First-principles data

crystal	space group	case	theory	result
Ca2Hf7O16	R-3	(01-12) surface, ending in O over O and Hf, from the bulk band edges	r2SCAN	ionization potential (IP) 6.37 eV
brownmillerite Sr$_2$In$_2$O$_5$ (1 1 0)	Ima2, No. 46	terminated by half a layer of In over O	r2SCAN	average surface formation energy 1.21 J/m^2; depth of empty surface states below the conduction band minimum 0.34 eV; mean direction-averaged surface stress (tensile positive) 0.0 N/m